Q: What does r2SCAN+D3(BJ) give for V_S[0] (next to 3 Hf) in NbHfS4 (P-3m1, No. 164) (24-atom cell)?
A: The density of states within about 0.4 eV of the Fermi energy is 0.496 states/eV per atom.

Q: What does r2SCAN give for Cl_S (next to 2 Nb and 1 Ti) in NbTiS4 (Cmmm, No. 65) (1 in 16)?
A: The density of states within about 0.4 eV of the Fermi energy is 0.438 states/eV per atom.

Task: estimate the PBE result for Pt3Co3Fe2 (P-4m2, No. 115).
Answer: density of states within about 0.4 eV of the Fermi energy 0.879 states/eV per atom, spin polarization near EF -43.88 % and largest on-site spin moment 2.959 μ_B

Q: What does PBE give for a neutral Al-on-Fe antisite in Fe2AlB2 (Cmmm) (25-atom cell)?
A: The density of states within about 0.4 eV of the Fermi energy is 0.400 states/eV per atom, the spin polarization near EF is -10.33 %, the net spin magnetic moment per cell is 10.93 μ_B and the largest on-site spin moment is 1.311 μ_B.

Q: What does r2SCAN give for Cu3Au-type Rh3Hf?
A: The density of states within about 0.4 eV of the Fermi energy is 0.801 states/eV per atom.

Q: What does LDA give for W_Re in hexagonal rhenium diboride (P63/mmc, No. 194) (1 in 8)?
A: The density of states within about 0.4 eV of the Fermi energy is 0.226 states/eV per atom.

Task: estimate the r2SCAN result for V_Al[0] (site 2 of 5) in Al10MoW (P312, No. 149) (36-atom cell) (remark: doubtful: the average over energy may be far from the value at the Fermi level itself, and can even change the other way).
Answer: density of states within about 0.4 eV of the Fermi energy 0.249 states/eV per atom

Q: What does WC give for Zr_Hf in Ti2HfN3 (P-3m1, No. 164) (25% Zr) (remark: doubtful: the k-mesh, or the interpolation on it, may be too coarse)?
A: The density of states within about 0.4 eV of the Fermi energy is 0.383 states/eV per atom.